the reaction RhCl* + H* → Rh* + HCl* on Rh(111) was studied in RPBE//rev-vdW-DF2 (remark: only an estimate, as no saddle converged; the top lies below the separated reactants or products), where its energy barrier measured from the isolated adsorbed reactants equals 1.25 eV.
TiF4* + SiI3* -> TiF3* + SiFI3* on Si-terminated C54-TiSi2 (111) was studied in rev-vdW-DF2 (remark: this method missed its lab check; DFT didn't follow the whole path; further bonds break past the saddle), where its energy barrier measured from the isolated adsorbed reactants equals 0.88 eV.
the reaction CH3C(CH)C(CH2)CH3* + O* → CH3C(C)C(CH2)CH3* + OH* on the Ru(0001) surface was studied in RPBE//rev-vdW-DF2, where its energy barrier measured from the isolated adsorbed reactants equals 1.42 eV.
Within RPBE//rev-vdW-DF2, the reaction Cu(hfac)* + H* → Cu* + Hhfac* on Cu(111) (Hhfac: hexafluoroacetylacetone (enol), hfac: hexafluoroacetylacetonate) (remark: the saddle has no imaginary mode on a rigid slab; the saddle is only one stage's, and another may be higher; DFT didn't follow the whole path) is found to have an energy barrier measured from the isolated adsorbed reactants of 2.07 eV.
Within optB88-vdW//rev-vdW-DF2, H2* + Br* → HBr* + H* on the silicon-terminated (112) surface of tetragonal MoSi2 (remark: the same calculation in rev-vdW-DF2 missed its lab check) is found to have an energy barrier measured from the isolated adsorbed reactants of 1.08 eV.
Within RPBE//rev-vdW-DF2, the reaction Ir(EtCp)(chd)* + O* → Ir(EtCp)* + cyclo[CH(O)CHCH2CH2CHCH]* on Ir(211) (chd: 1,3-cyclohexadiene) (remark: the path may rise further; the barrier may be too low, as DFT didn't follow the whole path; a much lower path may exist; only an estimate, as no saddle converged) is found to have an energy barrier measured from the isolated adsorbed reactants of 2.93 eV.
Within rev-vdW-DF2, NH3* + I* → NH2* + HI* over the Al-terminated γ-TiAl (110) surface (remark: this method missed its lab check; a lower minimum lies just before the saddle; only an estimate, as no saddle converged) is found to have an energy barrier measured from the isolated adsorbed reactants of 1.73 eV.
the surface reaction H2O* + Cl* → HCl* + OH* on the Si-terminated NbSi2(10-12) surface was studied in RPBE//rev-vdW-DF2, where its energy barrier measured from the isolated adsorbed reactants equals 0.77 eV.
the elementary step RhCl(PF3)2* + AlI2* → Rh(PF3)2* + AlClI2* on Al/Rh-terminated RhAl(110) was studied in optB88-vdW//rev-vdW-DF2 (remark: the same calculation in rev-vdW-DF2 missed its lab check; a pose with a barely broken bond is lower; only an estimate, as no saddle converged; the top lies below the separated reactants or products), where its energy barrier measured from the isolated adsorbed reactants equals -0.41 eV.
the reaction Ir(EtCp)(cod)* + H* → Ir(cod)* + EtCpH* on Si-terminated IrSi(011) (axes b < a < c) (EtCpH: 1-ethylcyclopentadiene, cod: 1,5-cyclooctadiene) was studied in r²SCAN+rVV10//rev-vdW-DF2 (remark: the same calculation in rev-vdW-DF2 missed its lab check; the path may rise further; the barrier may be far too high, as the path may not begin at the reactant's lowest pose; only an estimate, as no saddle converged), where its energy barrier measured from the isolated adsorbed reactants equals 1.98 eV.
the reaction Co(tmeda)Cl* + Al(CH3)2Cl2* → Co(tmeda)(CH3)Cl* + Al(CH3)Cl2* on Al/Co-terminated CoAl(110) (tmeda: tetramethylethylenediamine) was studied in optB88-vdW//rev-vdW-DF2 (remark: the same calculation in rev-vdW-DF2 missed its lab check; a bond is so stretched that an adsorbate may be little more than its pieces; a pose with a barely broken bond is lower; the barrier may be far too high, as the path may not begin at the reactant's lowest pose; only an estimate, as no saddle converged), where its energy barrier measured from the isolated adsorbed reactants equals 2.80 eV.
the reaction CHC* + O* → C2* + OH* on Pt(111) was studied in RPBE//rev-vdW-DF2, where its energy barrier measured from the isolated adsorbed reactants equals 1.44 eV.
CH3CH(CH3)CH3* formation via Ta(CH3CH(CH2)CH3)Br4* + H* → TaBr4* + CH3CH(CH3)CH3* on the Al3Ta(110) surface terminated by aluminum was studied in optB88-vdW//rev-vdW-DF2 (remark: the same calculation in rev-vdW-DF2 missed its lab check), where its energy barrier measured from the isolated adsorbed reactants equals 0.46 eV.
the conversion of adsorbed NH3 and adsorbed oxygen into adsorbed NH2 and adsorbed OH on Al/Ir-terminated IrAl(110) was studied in rev-vdW-DF2 (remark: this method missed its lab check; the saddle has no imaginary mode on a rigid slab), where its energy barrier measured from the isolated adsorbed reactants equals 0.90 eV.
the Mo(110) surface step EtC₅H₄(a) + O(a) → cyclo[C(CHCH3)CHCHCHCH](a) + OH(a) was studied in rev-vdW-DF2 (remark: this method missed its lab check), where its energy barrier measured from the isolated adsorbed reactants equals 1.12 eV.
Within rev-vdW-DF2, the Langmuir–Hinshelwood step RuH* + H* → Ru* + H2* on Al-terminated RuAl(100) (remark: this method missed its lab check; the saddle is only one stage's, and another may be higher; DFT didn't follow the whole path; the top lies below the separated reactants or products) is found to have an energy barrier measured from the isolated adsorbed reactants of 0.03 eV.